1. H interstitial defect near the SiO2–GaN(1-100) interface, 0.1 Å into the amorphous SiO2 from interface 1, bonded to 1 O at charge +1, bonded to 1 Si at charge -1, Fermi level at the VBM of GaN, against H2 molecules: HISS (remark: one site in one model; its depth differs with its charge; not checked against measurements) ΔEf, charge state +1 -3.09 eV
2. hexagonal BN, C replacing B adjacent to interstitial H, q = +1, S = 1/2, nearly C_3v, lattice parameters fixed at experimental values: PBEsol on HSE06 geometries (remark: this charge is never the stable one) total boron spin population 0.06 electrons, total carbon spin population 0.05 electrons, total hydrogen spin population 0.15 electrons, total nitrogen spin population 0.74 electrons
3. ligand redistribution IrCl(CO)3(g) + Si2H6(g) → IrH(CO)3(g) + SiH3SiH2Cl(g): CCSD(T)//ωB97X-D3(BJ) (remark: not checked against measurements; its basis overbinds saddles with such heavy atoms, so the barrier is probably too low) singlet TS enthalpy at 298 K with respect to the isolated reactants (step 1 of 2) 28.1 kJ mol⁻¹
4. distorted form of the adsorbate-free c-TaN(100) surface, C atom (bonded to 3 H and In) of intact adsorbed InMe3, surface coverage 0.65 nm⁻²: r2SCAN on r2SCAN+rVV10 geometries (remark: the thin slab distorts; the surface is metastable, as it has a lower form; at best metastable, as a reacted form is lower) initial-state Bader charge of C (no core hole) -0.40 e, net Bader charge of the core-ionized carbon atom, core-hole charge included -1.25 e, extra electrons in the adsorbate's Bader volumes with the core hole relative to the ground state (overestimate of charge transfer) 0.48
5. β-Si3N4(0001) terminated with 6.0 NH2 and 6.0 NH groups per nm², reaction N-SiH(NH2)(NMe2)* + NH3 → N-SiH(NH2)2* + HNMe2 (co-reactant's ligand exchange; following N-H* + SiH(NMe2)3 → N-SiH(NMe2)2* + HNMe2 and then N-SiH(NMe2)2* + NH3 → N-SiH(NH2)(NMe2)* + HNMe2; the grafted Si is bonded to one NH of the surface), lateral cell size 1.50 nm²: HSE06-D3(BJ)//r2SCAN+rVV10 calculated HOMO–LUMO gap of the thin slab before reaction (including surface states) 4.22 eV, vacuum-referenced highest occupied level of the unreacted slab -5.04 eV, lowest unoccupied orbital energy of the unreacted slab on the vacuum scale -0.81 eV, calculated band gap of the thin slab after the reaction step (surface states included, any gas-phase product removed) 4.09 eV, energy of the slab's highest occupied state with respect to vacuum after reaction and desorption of any gaseous byproduct -4.80 eV, slab LUMO energy relative to vacuum after the reaction step (any gaseous product removed) -0.71 eV
6. unfunctionalized TiN(100), ordered monolayer of the thiol C11H22S (R-SH → RS* + ½ H2, R = undec-10-enyl): optB88-vdW on rev-vdW-DF2 geometries (remark: not checked against measurements; a small difference, which magnifies errors) grafting energy per additional molecule between grafting densities of 3.20 and 3.74 nm⁻² (negative = favourable) -2.2 eV, grafting energy per additional molecule between grafting densities of 3.74 and 4.48 nm⁻² (negative = favourable) -2.6 eV
7. reaction of Al(CH3)2Cl with PH3 to form Al(CH3)2(PH2) and HCl in the gas phase: ωB97X-D3(BJ) reacting Al-Cl bond length in reactant 1 2.11 angstrom, MBO(Al–Cl) for the reacting bond in the first reactant 1.14, Al partial charge in the first reactant (Hirshfeld scheme) 0.58 e, separation between the H and P atoms of the second reactant's reacting bond 1.42 angstrom, MBO(H–P) for the reacting bond in the second reactant 0.98
8. SiH3CH3* → CH3* + SiH3* on the Ni/Si-terminated NiSi(111) surface with 0.6 iPr-dad nm⁻² preadsorbed, 1.54 nm² cell, iPr-dad: 1,4-diisopropyl-1,4-diazabutadiene: RPBE//rev-vdW-DF2 (remark: a lower path, on which other bonds change too, may exist) reverse barrier referenced to the products adsorbed separately 3.04 eV, ETS − E(gas-phase reactant) 2.11 eV
9. cleavage of CH2CH* into CH2C* and H* on the Al/Cu-terminated (101) surface of θ-phase CuAl2: harmonic transition-state theory on RPBE//rev-vdW-DF2 (remark: the surface itself rearranges) log10(kf/s⁻¹) at 200 °C -2.5, log10(kf/s⁻¹) at 300 °C 0.2, log10(kf/s⁻¹) at 400 °C 2.2, log10(k_rev/s⁻¹) at 300 °C, per site at unit coverages 4.4
10. a-SiO2 with a low mass density, one NO molecule, at one cell's bottleneck, in a ring of 8 Si and 8 O atoms, centred 2.39 Å from the nearest atom of the undisturbed glass, closest contact N to O 2.58 Å: rev-vdW-DF2 on r2SCAN+rVV10 geometries (remark: not checked against measurements; the glass is a bond-switching model; the search can miss sites where the gas takes an electron or reacts) Ea for permeation (highest transition state on the easiest route through the glass vs. the free gas) 0.41 eV, migration barrier from the lowest-energy site to the highest saddle point on the most favorable path through the glass 0.65 eV
11. ZnSnO3 in non-crystalline form, reaction Sn-O + H2 → Sn-H + H-O of one molecule with one Sn-O bond, for one 1.96 Å bond chosen for a low-energy transition state, attacked Sn bonded to 5 O, leaving O bonded to 2 Zn and 1 Sn at 104° and 124° to that bond: transition-state theory on r2SCAN+rVV10 (remark: not checked against measurements; a learned potential made the glass; may be several orders of magnitude too high; the search is unsure in glasses with a metal; reducing the cations instead may be far more favourable; the attacked bond doesn't fully break; the energy may include a settling of the glass; a higher saddle may lie on the way; no tunnelling or back reaction) reaction rate per bond at 25 °C in equilibrium with a gas reservoir at 1 bar (log10 of the value in s⁻¹) -12.4
12. O vacancy plus S close to the interface between orthorhombic-phase Hf0.5Zr0.5O2(100) and amorphous SiO2, 0.3 Å from interface 1, on the orthorhombic Hf0.5Zr0.5O2 side: DFT-HSE06 (remark: one site in one model; shallow levels aren't counted; the passivant doesn't stay bonded at the defect; the defect moves or rebonds away from this site; includes a wider rearrangement of the stack; a more oxidized form may be more stable; a charge that is stable in HSE06 wasn't tried in r2SCAN; its depth differs with its charge) stable charge state with the Fermi level at the VBM of orthorhombic Hf0.5Zr0.5O2 6 e, stable charge state with the Fermi level at the CBM of orthorhombic Hf0.5Zr0.5O2 -1 e
13. dangling bond of O3≡Si• type near the Si(001)/SiO2 interface, 3.1 Å into the amorphous SiO2 from interface 1, total charge 0, reaction: Si• + HF → Si-F + H: HISS (remark: one path at one site in one model; the products have a lower arrangement; not checked against measurements) backward barrier 1.91 eV, ΔE = E_final − E_initial -0.88 eV
14. HfZrO4 (Pc), W on Hf's site next to interstitial H, net spin 2 μB at charge -1 and 1 μB at charge -2, in a metastable form at charge -2: DFT-r2SCAN (remark: such energies were too low in their lab check) vertical photoionization energy for electron emission from charge state -2 1.68 eV
15. cleavage of the Ge–O bond by H3PO4 in water for the Ge(OH)3-OSiH3 cluster model of oxidized SiGe, 6 additional explicit water molecules, 1 M etchant, associative mechanism: r2SCAN-D4/SMD//B3LYP-D4 (remark: this method missed its lab check; the change with temperature is unreliable) log10 k (Eyring, per bond, k in s⁻¹, 80 °C, 1 M etchant) 4.5, log10 k (Eyring, per bond, k in s⁻¹, 160 °C, 1 M etchant) 3.9
16. product complex for the gas-phase ligand-exchange reaction Mo(CH2CHCH2)4 + AlH3 → MoH(CH2CHCH2)3 + AlH2(CH2CHCH2), spin-zero state: ωB97X-D3(BJ) Al-C bond distance (bond that forms during the reaction) 1.98 angstrom, Al–C Mayer BO (bond made in the reaction) 1.06
17. Mo Σ7 (321)[-111] symmetric tilt GB (bcc) containing Bi, Mo substitutional site, 0.8 Å off the boundary plane, 1 solute/0.93 nm²: DFT-r2SCAN (remark: this method missed its lab check) E_seg vs. substitutional solute in bulk Mo (E_seg < 0: segregation favored) -1.19 eV
18. cubic BAs (F-43m), As on B's site, net spin 0 μB at charge +2 and 1 μB at charge +1: DFT-HSE06 configuration coordinate displacement ΔQ for the +2/+1 transition 0.77 amu^½ Å, largest single-atom relaxation between charge states +2 and +1 0.04 angstrom
19. an N dangling bond (backed by two Si) near the interface of Si3N4 on the polar faces of Al0.25Ga0.75N, 5.4 Å into the amorphous Si3N4 from interface 1, the metal face, (0001), of Al0.25Ga0.75N against Si3N4: DFT-HSE06 (remark: one site in one model; shallow levels aren't counted) lowest-energy charge state with the Fermi level at the Al0.25Ga0.75N valence band edge 1 e, most stable defect charge when the Fermi energy is at the bottom of the Al0.25Ga0.75N conduction band -1 e
20. hydroxylated monoclinic HfO2(001), with 7.6 bridging OH per nm², surface Hf atom (bonded to 6 O, and to O of the adsorbate; 1.1 Å below the adsorbate-free surface's top heavy atom) beside intact adsorbed iPrOH, coverage 0.95 per nm²: PBEsol ΔSCF on r2SCAN+rVV10 geometries (remark: its lab check passed, but had no case like this; its calibration, in a metal, may not carry over; less sure for a transition metal in a compound) Hf 4f7/2 binding energy (referenced to the vacuum level of the adsorbate-free surface, calibrated to one measured line) 21.05 eV
21. the reaction Al(N(CH3)2)2(Cp)* → Al(N(CH3)2)2* + (Cp)* on Al/Cu-terminated η2-CuAl(001) (axes b < c < a): harmonic transition-state theory on rev-vdW-DF2 (remark: this method missed its lab check on barriers; an adsorbate's ring lies on the surface, and has nearly left its metal; the barrier may be too low, as DFT didn't follow the whole path) log10(kf/s⁻¹) at 200 °C 5.8, log10(kf/s⁻¹) at 300 °C 7.3, log10(kf/s⁻¹) at 400 °C 8.4
22. second intermediate of the SiF3–N(SiH3)2 cluster (modelling silicon nitride) during aqueous cleavage of its Si–N bond by F⁻, 1 further explicit water, etchant at 1 mol/L, associative path; at this point: adduct: B3LYP-D4/C-PCM r(Si–N_leaving) 1.788 angstrom, length of the new Si-O bond 2.126 angstrom, entering group–reaction centre–leaving group bond angle 180 deg
23. amorphous In-Ga-Zn oxide (In:Ga:Zn = 1:1:4), O atom (bonded to 1 In, 1 Ga and 2 Zn; 2.82 Å from the defect) at an O vacancy with one H 2.1 Å away (charge -1; as H on metal; the missing O was bonded to 1 Ga and 2 Zn; the metals nearest to the vacant site are Ga at 1.5 Å, Zn at 1.6 Å, Zn at 1.9 Å, Ga at 3.3 Å and Zn at 3.4 Å): DFT-r2SCAN (remark: not checked against measurements; a learned potential made the glass; it may ionize in a larger cell; metals trap two of the electrons, and in HSE06 such forms are almost never as stable as charge +1; without the cell's charged background, about 0.2 eV higher per unit of positive charge; with the core hole its sign may differ) initial-state O 1s core-level shift (CLS) from the mean O binding energy in the defect-free film 0.50 eV, initial-state oxygen 1s core-electron binding energy minus that of the same atom without the defect -0.24 eV
24. adsorbed H atom on PF3-precovered Ru(0001), PF3 precoverage 2.9 × 10¹⁴ cm⁻², lateral cell area: 1.02 nm²: optB88-vdW//rev-vdW-DF2 (remark: the same calculation in rev-vdW-DF2 missed its lab check on clean surfaces) formation energy relative to H2(g) -0.53 eV, E_ads − E_ads(clean surface), positive if weaker 0.03 eV